{"compound": "a single Fe adatom at a B step (with a triangular microfacet) of Ti(0001)", "method": "transition-state theory on RPBE with PBEsol's prefactor", "remark": "the same calculation in r2SCAN+rVV10 missed its lab check on barriers; the adatom is metastable, as it's lower once it enters or rearranges the surface; functionals disagree on its spin; the prefactor is assumed, and may be tenfold off", "rate per path of hopping along the step's foot (25 °C) [s⁻¹]": 4.7e+09, "rate per path of hopping along the step's foot (100 °C) [s⁻¹]": 1.7e+10, "rate per path of hopping along the step's foot (250 °C) [s⁻¹]": 7.3e+10}
{"compound": "(0001)-oriented β-Si3N4 with 6.0 F per nm² and 6.0 NH per nm²", "system": "surface F atom (bonded to Si, and to Hf of the adsorbate; level with the adsorbate-free surface's top heavy atom) beside intact adsorbed Hf(OMe)4, θ = 0.67 nm⁻²", "method": "HSE06 ΔSCF on r2SCAN+rVV10 geometries", "remark": "its lab check passed, but had no case like this; at best metastable, as a reacted form is lower", "core-level F 1s binding energy (from the vacuum level of the adsorbate-free surface, calibrated to one measured line) [eV]": 692.31}
{"compound": "monoclinic (P21/c) Hf0.5Zr0.5O2 where Al occupies 6.25% of the cation sites and F occupies 3.12% of the anion sites", "system": "fully relaxed Hf15Zr15Al2O62F2 supercell, one special quasi-random structure", "method": "DFT-LDA", "remark": "not checked against measurements", "mean optical permittivity": 4.97}
{"compound": "the reaction Co(iPr-dad)2(g) + SiH3N(CH3)2(g) → CoSi(s) + iPr-dad(g) + CH3CH(CH3)NCCHNC(CH3)CH3(g) + CH3NCH2(g) + 3 H2(g)", "system": "iPr-dad: 1,4-diisopropyl-1,4-diazabutadiene", "method": "RPBE//rev-vdW-DF2", "remark": "this method missed its lab check, putting depositions too far uphill", "electronic reaction energy [eV]": 1.09, "reaction free energy with each gas at 1 bar (200 °C) [eV]": -2.26, "reaction free energy with each gas at 1 bar (300 °C) [eV]": -2.85, "reaction free energy with each gas at 1 bar (400 °C) [eV]": -3.44}
{"compound": "V2N", "space_group": "P-31m", "system": "dissolved Fe, rich limits set by the pure elements or spontaneous vacancies, ignoring other compounds", "method": "r²SCAN", "remark": "this method missed its lab check", "equilibrium activation energy of diffusion by V vacancies, from its most stable site (V-rich) [eV]": 5.05, "equilibrium activation energy of diffusion by V vacancies, from its most stable site (N-rich) [eV]": 3.41}
{"compound": "hydroxylated monoclinic ZrO2(-111), with 4.5 bridging OH per nm²", "system": "surface Zr atom (bonded to 6 O, and to Cl of the adsorbate; 1.7 Å below the adsorbate-free surface's top heavy atom; one of 2 alike) beside intact adsorbed Si(nPr)Cl3, coverage 0.75 per nm²", "method": "r2SCAN ΔSCF on r2SCAN+rVV10 geometries", "remark": "its lab check passed, but had no case like this; partly dissociated, with a bond stretched by over 18%; its calibration, in a metal, may not carry over; at best metastable, as a reacted form is lower; a bond of the surface opens; less sure for a transition metal in a compound", "core-level Zr 3d5/2 binding energy (from the vacuum level of the adsorbate-free surface, calibrated to one measured line) [eV]": 186.32}
{"compound": "adsorbed MoBr4 on tetragonal MoSi2(112) (Si termination, 19.4 Mo/nm² preadsorbed)", "system": "slab area 1.24 × 10⁻¹⁴ cm² per cell", "method": "rev-vdW-DF2", "remark": "a bond is so stretched that an adsorbate may be little more than its pieces; an adsorbed state may be short-lived; it may split as it lands", "net Bader charge on the adsorbate [e]": -1.61, "work function change on adsorption [eV]": 0.28, "highest harmonic wavenumber of the adsorbate [cm-1]": 201}
{"compound": "bare monoclinic HfO2(001)", "system": "C atom (in CH3; bonded to 3 H, and to 2 Hf of the surface) of reacted AlMe2(OiPr) (split into C4H10AlO (on Hf and O) and CH3 (on Hf)), coverage 0.95 per nm²", "method": "r2SCAN+rVV10", "remark": "the surface is metastable, as it has a lower form; other products may be lower", "shortest bond length C-H [Å]": 1.09, "longest bond length C-H [Å]": 1.10, "shortest bond length C-Hf (to the surface) [Å]": 2.36, "longest bond length C-Hf (to the surface) [Å]": 2.52, "height above the adsorbate-free surface's top heavy atom [Å]": 0.8}
{"compound": "the reaction 3 MoBr4(g) + 5 SiH3CH3(g) → Mo3Si(s) + 4 SiHBr3(g) + 11/2 H2(g) + 5 CH3(g)", "method": "ωB97M(2) with measured sublimation enthalpies and rev-vdW-DF2's formation energy of the solid", "remark": "the same calculation in ωB97M-V missed its lab check", "reaction enthalpy at 298 K [eV]": 0.59}
{"compound": "amorphous indium gallium zinc oxide with an atomic ratio of In:Ga:Zn = 3:1:1", "system": "O atom (bonded to 2 In and 1 Zn; to 3 In and 1 Zn without the defect; 2.85 Å from the defect) at an O vacancy holding one H (charge -1; as H on metal; the missing O was bonded to 3 In and 1 Ga; nearest metals Ga at 1.6 Å, In at 1.8 Å, In at 2.3 Å, In at 2.7 Å and In at 3.4 Å)", "method": "r²SCAN", "remark": "not checked against measurements; a learned potential made the glass; metals trap two of the electrons, and in HSE06 such forms are almost never as stable as charge +1; without the cell's charged background, about 0.2 eV higher per unit of positive charge; with the core hole its sign may differ", "initial-state O 1s binding-energy shift (relative to its element's mean in the defect-free film) [eV]": -0.47, "initial-state O 1s binding-energy shift (relative to the same atom without the defect) [eV]": -0.16}
{"compound": "amorphous In-Zn oxide (In:Zn = 1:2)", "system": "O atom (neighbours Zn at 1.99 Å (which has 4 O), Zn at 2.01 Å (4 O), Zn at 2.05 Å (4 O), In at 2.17 Å (5 O); 2.59 Å from the defect) at an O vacancy (charge +2; the missing O was bonded to 1 In and 3 Zn; nearest metals Zn at 1.9 Å, Zn at 2.3 Å, In at 2.3 Å, Zn at 2.6 Å and Zn at 2.9 Å), 1 eV broadening, energy scale calibrated to ZnO's measured peak", "method": "r2SCAN with half a core hole", "remark": "such values missed their lab check; a learned potential made the glass", "onset of the O K-edge absorption (where the cross-section reaches 0.25 Mb) [eV]": 531.85, "centroid of the O K-edge absorption (over 528 to 548 eV) [eV]": 538.30, "peak energy of the O K-edge absorption (1st of 2 peaks) [eV]": 536.0, "peak energy of the O K-edge absorption (2nd of 2 peaks) [eV]": 545.0}
{"compound": "amorphous indium gallium zinc oxide with an atomic ratio of In:Ga:Zn = 1:2:1", "system": "O atom (bonded to 1 In, 1 Ga and 1 Zn; 2.71 Å from the defect) at interstitial H (charge -1; as H on metal; nearest metals Ga at 1.6 Å, Zn at 2.1 Å, In at 2.8 Å, Zn at 3.0 Å and Zn at 3.2 Å)", "method": "r²SCAN", "remark": "such values missed their lab check; a learned potential made the glass; usually not the lowest form at this charge", "quadrupole coupling C_Q of ¹⁷O [MHz]": 5.00, "field-gradient asymmetry η": 0.30}